| crystal | space group | case | theory | result |
|---|---|---|---|---|
| BePO3F | #146 | compare: mixture | PBE against the same mixture | E(compound) − E(competing-phase mixture) in DFT-PBE 13 meV per atom |
| PaOCl3 | #12 | - | an optimally tuned hybrid (PBE-based) | optimally tuned short-range exact-exchange fraction 43.1 %; Wannier spread Ω of the orbital used for tuning 1.41 Å² |
| VHgF6 | #2 | - | r²SCAN+U | highest magnetic moment on any atom 0.77 μB; μ0M 0.00 T; ferromagnetic stabilization energy relative to the lowest competing magnetic order 0.0 meV per magnetic atom |
| ScLuAs2 | #115 | - | r²SCAN | atomic volume 29.8 Å³/atom |
| KCoF4 | Cmcm | - | HSE | atomic volume 15.1 Å³/atom |
| CoV2O4(OH) | Cc | - | r²SCAN | magnetic moment 0.00 Bohr magnetons per atom |
| BeW3 | #223 | - | GGA-PBE | atomic volume 14.5 Å³/atom |
| MoNiPb2O6 | #225 | - | r²SCAN+rVV10 | highest magnetic moment on any atom 1.65 μB; μ0M 0.00 T; ferromagnetic stabilization energy relative to the lowest competing magnetic order -33 meV per magnetic atom |